Calculated properties

amorphous In-Ga-Zn-O (In:Ga:Zn = 1:3:6), O atom (bonded to 1 Ga and 2 Zn at 1.81 to 1.97 Å), defect-free, melt-quenched sample 3 by r2SCAN (remark: such values missed their lab check; a learned potential made the glass) → quadrupole coupling C_Q of ¹⁷O 5.36 MHz, field-gradient asymmetry η 0.80
free-standing hexagonal BN monolayer with one N atom replaced by Y by rev-vdW-DF2 (remark: the same atoms are lower as another defect; the conduction band edge is a weakly bound state; such values missed their lab check) → transition level below conduction band (+1/0) 2.98 eV